DFT results

Crystal & Functional & Remark & Result \\
\hline
interface of In0.0625Al0.6875Ga0.25As with AlP, pseudomorphic on GaAs(001) & HSE06 + spin-orbit coupling & - & conduction band lineup (AlP measured from In0.0625Al0.6875Ga0.25As) -0.599 eV; valence band lineup (In0.0625Al0.6875Ga0.25As measured from AlP) 0.564 eV; calculated band gap Eg of In0.0625Al0.6875Ga0.25As 1.920 eV; calculated band gap Eg of AlP 1.886 eV \\
interface of Si0.9375Sn0.0625 with Si0.84375Ge0.15625, pseudomorphic on Si0.75Ge0.25(001) & HSE06 + spin-orbit coupling & - & conduction band lineup (Si0.84375Ge0.15625 measured from Si0.9375Sn0.0625) -0.011 eV; valence band lineup (Si0.9375Sn0.0625 measured from Si0.84375Ge0.15625) 0.053 eV; calculated band gap Eg of Si0.9375Sn0.0625 0.967 eV; calculated band gap Eg of Si0.84375Ge0.15625 1.009 eV \\
In0.625Al0.375As/In0.3125Ga0.6875As0.75Sb0.25 on InP(001) & HSE06 + spin-orbit coupling & - & conduction band lineup (In0.3125Ga0.6875As0.75Sb0.25 measured from In0.625Al0.375As) -0.221 eV; valence band lineup (In0.625Al0.375As measured from In0.3125Ga0.6875As0.75Sb0.25) -0.433 eV; calculated band gap Eg of In0.625Al0.375As 1.149 eV; calculated band gap Eg of In0.3125Ga0.6875As0.75Sb0.25 0.495 eV \\
interface of InP with In0.6875Ga0.3125As0.6875P0.3125, pseudomorphic on InP(001) & HSE06 + spin-orbit coupling & - & conduction band lineup (In0.6875Ga0.3125As0.6875P0.3125 measured from InP) -0.263 eV; valence band lineup (InP measured from In0.6875Ga0.3125As0.6875P0.3125) -0.329 eV; calculated band gap Eg of InP 1.384 eV; calculated band gap Eg of In0.6875Ga0.3125As0.6875P0.3125 0.792 eV \\
interface of Al0.9375Ga0.0625P0.9375Sb0.0625 with GaP, pseudomorphic on GaP(001) & HSE06 + spin-orbit coupling & - & conduction band lineup (GaP measured from Al0.9375Ga0.0625P0.9375Sb0.0625) 0.600 eV; valence band lineup (Al0.9375Ga0.0625P0.9375Sb0.0625 measured from GaP) -0.145 eV; calculated band gap Eg of Al0.9375Ga0.0625P0.9375Sb0.0625 1.763 eV; calculated band gap Eg of GaP 2.218 eV \\
interface of LaScO3 with SrHfO3, pseudomorphic on PbSnO3(001) & a dielectric-dependent hybrid + spin-orbit coupling & this method failed a lab check: barrier for electrons & conduction band lineup (SrHfO3 measured from LaScO3) -0.222 eV \\
AlSb/Al0.375Ga0.625Sb on InP0.6875Sb0.3125(001) & HSE06 + spin-orbit coupling & - & conduction band lineup (Al0.375Ga0.625Sb measured from AlSb) -0.070 eV; valence band lineup (AlSb measured from Al0.375Ga0.625Sb) -0.285 eV; calculated band gap Eg of AlSb 1.419 eV; calculated band gap Eg of Al0.375Ga0.625Sb 1.064 eV \\
Cd0.75Mg0.25Se/In0.8125Al0.1875As on InAs(110) & HSE06 + spin-orbit coupling & this method failed a lab check: barrier for electrons & conduction band lineup (In0.8125Al0.1875As measured from Cd0.75Mg0.25Se) -0.318 eV \\
interface of BaSn0.5Ge0.5O3 with SrZr0.75Hf0.25O3, pseudomorphic on BaSn0.5Ge0.5O3(001) & a dielectric-dependent hybrid + spin-orbit coupling & this method failed a lab check: barrier for electrons & conduction band lineup (SrZr0.75Hf0.25O3 measured from BaSn0.5Ge0.5O3) 3.631 eV \\
interface of In0.1875Al0.4375Ga0.375N with GaN, pseudomorphic on GaN(0001) & HSE06 + spin-orbit coupling & - & conduction band lineup (GaN measured from In0.1875Al0.4375Ga0.375N) 0.012 eV; calculated band gap Eg of In0.1875Al0.4375Ga0.375N 3.272 eV; calculated band gap Eg of GaN 3.223 eV \\
AgTa0.75Nb0.25O3/KTaO3 on K0.5Na0.5Nb0.5Sb0.5O3(001) & a dielectric-dependent hybrid + spin-orbit coupling & this method failed a lab check: barrier for electrons & conduction band lineup (KTaO3 measured from AgTa0.75Nb0.25O3) 0.129 eV \\
interface of GaAs with In0.8125Ga0.1875P, pseudomorphic on GaAs0.75Sb0.25(001) & HSE06 + spin-orbit coupling & - & conduction band lineup (In0.8125Ga0.1875P measured from GaAs) 0.036 eV; valence band lineup (GaAs measured from In0.8125Ga0.1875P) 0.491 eV; calculated band gap Eg of GaAs 1.011 eV; calculated band gap Eg of In0.8125Ga0.1875P 1.538 eV \\
interface of Mg0.25Zn0.75O with Mg0.125Zn0.875O, pseudomorphic on Mg0.25Zn0.75O(0001) & HSE06 + spin-orbit coupling & - & conduction band lineup (Mg0.125Zn0.875O measured from Mg0.25Zn0.75O) -0.192 eV; calculated band gap Eg of Mg0.25Zn0.75O 3.037 eV; calculated band gap Eg of Mg0.125Zn0.875O 2.743 eV \\
interface of SrZr0.75Ti0.25O3 with PbZrO3, pseudomorphic on PbZrO3(001) & a dielectric-dependent hybrid + spin-orbit coupling & this method failed a lab check: barrier for electrons & conduction band lineup (PbZrO3 measured from SrZr0.75Ti0.25O3) -0.145 eV \\
interface of In0.125Ga0.875As0.0625Sb0.9375 with In0.4375Al0.5625As0.25Sb0.75, pseudomorphic on InAs0.625Sb0.375(001) & HSE06 + spin-orbit coupling & - & conduction band lineup (In0.4375Al0.5625As0.25Sb0.75 measured from In0.125Ga0.875As0.0625Sb0.9375) 0.428 eV; valence band lineup (In0.125Ga0.875As0.0625Sb0.9375 measured from In0.4375Al0.5625As0.25Sb0.75) 0.374 eV; calculated band gap Eg of In0.125Ga0.875As0.0625Sb0.9375 0.159 eV; calculated band gap Eg of In0.4375Al0.5625As0.25Sb0.75 0.961 eV \\
interface of In0.5Al0.5As0.375P0.625 with GaAs, pseudomorphic on AlAs0.5625P0.4375(001) & HSE06 + spin-orbit coupling & - & conduction band lineup (GaAs measured from In0.5Al0.5As0.375P0.625) -0.035 eV; valence band lineup (In0.5Al0.5As0.375P0.625 measured from GaAs) -0.460 eV; calculated band gap Eg of In0.5Al0.5As0.375P0.625 1.874 eV; calculated band gap Eg of GaAs 1.379 eV \\